First-principles data

Hf3ZrSe6Te2 (Cm) by vdW-DF-cx => density of states within about 0.4 eV of the Fermi level 0.163 states/eV per atom
Rh3CuAl4 (Pmmm) by LDA => density of states within about 0.4 eV of the Fermi level 0.363 states/eV per atom
Ni3InSn2 (P6/mmm) by optB88-vdW => density of states within about 0.4 eV of the Fermi level 0.435 states/eV per atom
Pt2CuAl2 (P4/mbm), Au substituting for Pt, 1 in 12 by r2SCAN+rVV10 => density of states within about 0.4 eV of the Fermi level 0.238 states/eV per atom
ScTiAl6 (P4/mmm) by vdW-DF => density of states within about 0.4 eV of the Fermi level 0.440 states/eV per atom
Ca6VSO7 (F-43m) by r²SCAN => density of states within about 0.4 eV of the Fermi level 0.274 states/eV per atom, spin polarisation near the Fermi level 100 %, largest spin moment on one atom 1.029 μB
Zr3Ni8Al (Cm) by r²SCAN => density of states within about 0.4 eV of the Fermi level 0.721 states/eV per atom
WMoRu5Co (Amm2), substitutional palladium impurity at the cobalt site (PdCo), on 1 of 4 sublattice sites by r²SCAN => density of states within about 0.4 eV of the Fermi level 0.807 states/eV per atom